Mg1 S6 V2 in C2/m / GGA-PBEsol / ΔH$_{f}$ -0.72 eV per atom
Au3 Bi2 Cs1 Rb2 in R$\bar{3}$m / rev-vdW-DF2 / ΔH$_{f}$ -0.38 eV per atom
ordered VSe$_{0.75}$S$_{1.25}$ in Cm / DFT-LDA (remark: doubtful) / ΔH$_{f}$ -0.99 eV per atom
C5 Si4 Ta1 in Cm / PET-OMat-S (machine-learned potential) / ΔH$_{f}$ 0.59 eV per atom
Fr1 I4 K3 in Cmmm / GGA-PBEsol / ΔH$_{f}$ -1.61 eV per atom
Al4 Fe1 Ti3 in P4/mmm / GGA-PBEsol / ΔH$_{f}$ -0.40 eV per atom
Al1 La1 N4 Sc2 in Pmmm / r2SCAN+SOC / ΔH$_{f}$ -1.55 eV per atom
C1 F1 Sr1 in C2/m / GGA-PBEsol / ΔH$_{f}$ -1.93 eV per atom